Compound, Space group, System, Method, Remark, Result
(11-20)-oriented Mo4InGeC2 surface, P-6m2, 7.8 Å film, r²SCAN, -, surface energy 2.1 J/m^2
zeta′-Au5Sn, -, "niobium atom occupying a gold lattice site (next to 10 Au and 2 Sn), 1 in 20", BEEF-vdW, doubtful: it includes the strain energy of another functional's geometry, energy of substitution 0.4 eV
(001)-oriented Hf2NbC3 surface, I4/mmm, 6.8 Å film, DFT-LDA, doubtful: it includes the strain energy of another functional's geometry, surface energy 2.1 J/m^2
LuTaO4, P21/c, "neutral interstitial tantalum, 48-atom cell", HSE, -, max. displacement of host atoms 0.513 angstrom
ScHf2ZrN4, P2/m, "S substituting for N (next to 3 Hf, 1 Sc and 2 Zr), 1 in 16", r2SCAN+D3(BJ)-ATM, -, energy of substitution 2.5 eV
(11-20)-oriented ordered Y2AgIn0.5Ga0.5 surface, R-3m, 7.7 Å film, GGA-PBEsol, -, work function Φ 3.7 eV
(0001)-oriented Au surface, R-3m, 14.3 Å film, r²SCAN, -, electronic density of states near the Fermi level (within about 0.2 eV) 0.286 states/eV per atom
MgYAuCu, -, "(110) thin film, about 7 Å thick, with Ag for the outermost Au", HISS+SOC, -, work function Φ 3.4 eV
(001)-oriented Ag2Zn3Ga2 surface, C2/m, 13.0 Å film, GGA-PBEsol, -, electronic density of states near the Fermi level (within about 0.2 eV) 0.261 states/eV per atom
Hf2TiRu4Al, Pmmm, -, r2SCAN+SOC, -, electronic density of states near the Fermi level (within about 0.4 eV) 0.351 states/eV per atom; ΔH_mix relative to Hf3Ru4Al (Pmmm) and Ti3Ru4Al (Pmmm) 18.79 meV atom⁻¹
MgScPtCu, F-43m, -, HSE, -, electronic density of states near the Fermi level (within about 0.4 eV) 0.469 states/eV per atom
Au4Ag3Bi, Pmma, "neutral gold-on-silver antisite (site 1 of 3), 32-atom cell", r2SCAN+SOC, doubtful, electronic density of states near the Fermi level (within about 0.4 eV) 0.277 states/eV per atom
Ba2Si, Pnma, -, r²SCAN, -, calculated band gap 0.2 eV
CaOBr, C2/m, "atomically thin sheet, 1 layer", rVV10, -, energy of cleavage 0.2 J/m^2
Bi3Sb5O4S8, Imm2, -, HSE12, -, median energy of optical excitations 2.835 eV
AgIn3As2Te2, P-4m2, "tin atom occupying an indium lattice site (next to 2 As and 2 Te), 1 in 12", GGA-PBEsol, doubtful, energy of substitution 0.6 eV